3C-SiC (F-43m, No. 216), molybdenum at the silicon position, 3C polytype, charge +1, spin 1/2, about D2d symmetry, nucleus: C with 3 Si at 1.89 to 1.91 Å and 1 Mo at 1.98 Å, 1.98 Å from the atom with the most spin, mean of 4 alike
functional: r²SCAN on HSE06 geometries
remark: in a test radical the isotropic part was over 25% off the all-electron value
isotropic ¹³C hyperfine coupling constant: -11.2 MHz
¹³C anisotropic hyperfine parameter b (A∥ = a + 2b): 1.77 MHz

C (Fd-3m), Al on C's site next to B on C's site, charge -1, spin 1/2, about C3v symmetry, nucleus: C with 4 C at 1.52 to 1.54 Å, 3.68 Å from the atom with the most spin, mean of 3 alike
functional: r²SCAN on HSE06 geometries
remark: in a test radical the isotropic part was over 25% off the all-electron value
isotropic ¹³C hyperfine coupling constant: 15.2 MHz
¹³C anisotropic hyperfine parameter b (A∥ = a + 2b): 1.91 MHz